Calculations on TiV2O4 [Fd-3m] with spin-polarised G0W0@HSE06 (with PBEsol+U's spin-orbit coupling added) yield a conduction-band-edge exchange splitting ΔE$_{ex}$ (G₀W₀/HSE06 + SOC) of 0.00 eV, a QP band gap E$_g$ (G0W0/HSE06, with SOC) of 2.12 eV and an offset of the lowest unoccupied d level above the conduction band edge from HSE06-based G₀W₀ including spin-orbit coupling of 0.00 eV.
With spin-polarised G0W0@HSE06 (with PBEsol+U's spin-orbit coupling added), we obtain for NaV$_2$O$_4$ [C2/c] a conduction-band-edge exchange splitting ΔE$_{ex}$ (G₀W₀/HSE06 + SOC) of 0.43 eV, a QP band gap E$_g$ (G0W0/HSE06, with SOC) of 2.05 eV and an offset of the lowest unoccupied d level above the conduction band edge from HSE06-based G₀W₀ including spin-orbit coupling of 0.00 eV.
With spin-polarised G0W0@HSE06 (with r2SCAN+U's spin-orbit coupling added), we obtain for delafossite CuFeO2 [R-3m] a conduction-band-edge exchange splitting ΔE$_{ex}$ (G₀W₀/HSE06 + SOC) of 0.00 eV, a QP band gap E$_g$ (G0W0/HSE06, with SOC) of 1.76 eV and an offset of the lowest unoccupied d level above the conduction band edge from HSE06-based G₀W₀ including spin-orbit coupling of 0.00 eV.
With spin-polarised G0W0@HSE06 (with r2SCAN+U's spin-orbit coupling added), we obtain for TaMoO5 [C2/c] a conduction-band-edge exchange splitting ΔE$_{ex}$ (G₀W₀/HSE06 + SOC) of 0.30 eV, a QP band gap E$_g$ (G0W0/HSE06, with SOC) of 1.74 eV and an offset of the lowest unoccupied d level above the conduction band edge from HSE06-based G₀W₀ including spin-orbit coupling of 0.00 eV.
With spin-polarised G0W0@HSE06 (with r2SCAN+U's spin-orbit coupling added), we obtain for MgV$_2$O$_5$ [Cmcm] a conduction-band-edge exchange splitting ΔE$_{ex}$ (G₀W₀/HSE06 + SOC) of 0.00 eV, a QP band gap E$_g$ (G0W0/HSE06, with SOC) of 4.74 eV and an offset of the lowest unoccupied d level above the conduction band edge from HSE06-based G₀W₀ including spin-orbit coupling of 0.00 eV.
With spin-polarised G0W0@HSE06 (with PBEsol+U's spin-orbit coupling added), we obtain for Mn$_2$V$_3$O$_8$ [C2/m] a conduction-band-edge exchange splitting ΔE$_{ex}$ (G₀W₀/HSE06 + SOC) of 0.00 eV, a QP band gap E$_g$ (G0W0/HSE06, with SOC) of 2.58 eV and an offset of the lowest unoccupied d level above the conduction band edge from HSE06-based G₀W₀ including spin-orbit coupling of 0.00 eV.
Calculations on Ca$_2$VO$_4$ [Pbam] with spin-polarised G0W0@HSE06 (with r2SCAN+U's spin-orbit coupling added) yield a conduction-band-edge exchange splitting ΔE$_{ex}$ (G₀W₀/HSE06 + SOC) of 0.51 eV, a QP band gap E$_g$ (G0W0/HSE06, with SOC) of 3.72 eV and an offset of the lowest unoccupied d level above the conduction band edge from HSE06-based G₀W₀ including spin-orbit coupling of 0.00 eV.
Calculations on AgCr$_3$O$_8$ [C2/m] with spin-polarised G0W0@HSE06 (with r2SCAN+U's spin-orbit coupling added) yield a conduction-band-edge exchange splitting ΔE$_{ex}$ (G₀W₀/HSE06 + SOC) of 0.00 eV, a QP band gap E$_g$ (G0W0/HSE06, with SOC) of 2.76 eV and an offset of the lowest unoccupied d level above the conduction band edge from HSE06-based G₀W₀ including spin-orbit coupling of 0.00 eV.
With spin-polarised G0W0@HSE06 (with r2SCAN+U's spin-orbit coupling added), we obtain for CuVF$_6$ [P$\bar{1}$] a conduction-band-edge exchange splitting ΔE$_{ex}$ (G₀W₀/HSE06 + SOC) of 0.60 eV, a QP band gap E$_g$ (G0W0/HSE06, with SOC) of 5.25 eV and an offset of the lowest unoccupied d level above the conduction band edge from HSE06-based G₀W₀ including spin-orbit coupling of 0.00 eV.
With spin-polarised G0W0@HSE06 (with r2SCAN+U's spin-orbit coupling added), we obtain for SnV$_2$O$_6$ [C2/m] a conduction-band-edge exchange splitting ΔE$_{ex}$ (G₀W₀/HSE06 + SOC) of 0.00 eV, a QP band gap E$_g$ (G0W0/HSE06, with SOC) of 2.35 eV and an offset of the lowest unoccupied d level above the conduction band edge from HSE06-based G₀W₀ including spin-orbit coupling of 0.00 eV.
With spin-polarised G0W0@HSE06 (with r2SCAN+U's spin-orbit coupling added), we obtain for beta-Mn2V2O7 [C2/m] a conduction-band-edge exchange splitting ΔE$_{ex}$ (G₀W₀/HSE06 + SOC) of 0.24 eV, a QP band gap E$_g$ (G0W0/HSE06, with SOC) of 2.66 eV and an offset of the lowest unoccupied d level above the conduction band edge from HSE06-based G₀W₀ including spin-orbit coupling of 0.00 eV.
With spin-polarised G0W0@HSE06 (with PBEsol+U's spin-orbit coupling added), we obtain for Ti$_4$O$_5$ [I4/m] a conduction-band-edge exchange splitting ΔE$_{ex}$ (G₀W₀/HSE06 + SOC) of 0.00 eV, a QP band gap E$_g$ (G0W0/HSE06, with SOC) of 0.63 eV and an offset of the lowest unoccupied d level above the conduction band edge from HSE06-based G₀W₀ including spin-orbit coupling of 0.00 eV.